Calculated properties

Formula  Symmetry  Case  Theory  Remark  Result
Li2HOI  Pnma  -  PBE  doubtful  shortest distance from H to its first shell of neighbours 0.981 Å; longest distance from H to its first shell of neighbours 0.981 Å
MgH4ZnO4  P2/m  (100)-plane biaxial strain: -2.4%  PBE+D3(BJ)  doubtful  shortest distance from H to its first shell of neighbours 0.972 Å